Calculated properties

With r2SCAN, we obtain for a (112̄0)-oriented surface of ZnBe₄Se₅ (R3m) a surface energy per unit area of 0.4 J m⁻².
With r2SCAN+rVV10, we obtain for a (130)-oriented surface of SrPb₄Se₅ (I4/m) a surface energy per unit area of 0.4 J m⁻².
Calculations on a (101̄1)-oriented surface of AgTe₃ (R3̄m) with r2SCAN+rVV10 yield a surface energy per unit area of 0.3 J m⁻².
Calculations on a (001)-oriented surface of MoIr₂ (Pmmn) with r2SCAN yield a surface energy per unit area of 3.0 J m⁻².
Calculations on a (110)-oriented surface of MnAl₃N₄ (P4̄3m) with r2SCAN yield a surface energy per unit area of 2.0 J m⁻².
Calculations on the (10-14) surface of Co2Al4O9 (P-3c1) (no spin) with r2SCAN yield a surface energy per unit area of 2.6 J m⁻².
With r2SCAN, we obtain for the (102) surface of Li2Ti3Pd2AuIn2Al (I-4m2) (remark: may be polar) a surface energy per unit area of 1.7 J m⁻².
Calculations on a (21̄1̄4)-oriented surface of Mg₃As₂I₁₂ (P3̄) with r2SCAN yield a surface energy per unit area of 0.1 J m⁻².